- atomic Br adsorbed on bare TiN(100), coverage 0.86 per nm²: r²SCAN+rVV10 shortest adsorbate–surface Br–Ti distance 2.54 angstrom
- SiBr4 adsorbed on bare C54-TiSi2(001), coverage 0.64 per nm², intact: optB88-vdW (remark: partly dissociated, with a bond stretched by over 18%; the thin slab distorts; the surface is metastable, as it has a lower form; at best metastable, as a reacted form is lower in r2SCAN+rVV10) shortest adsorbate–surface Br–Ti distance 2.56 angstrom